First-principles data

| crystal | case | theory | remark | iridium 4f7/2 electron binding energy below the Fermi level after calibration against a single experimental peak [eV] | Ir 4f7/2 binding energy shift relative to the substrate peak [eV] |
|---|---|---|---|---|---|
| bare Ir(111) surface | surface Ir atom (bonded to 9 Ir, and to O of the adsorbate; level with the adsorbate-free surface's top heavy atom; one of 4 alike) beside reacted RuO4 (split into O3Ru (on Ir) and O (on Ir)), coverage 0.98 per nm² | RPBE ΔSCF on r2SCAN+rVV10 geometries | its lab check passed, but had no case like this; other products may be lower | 60.69 | -0.12 |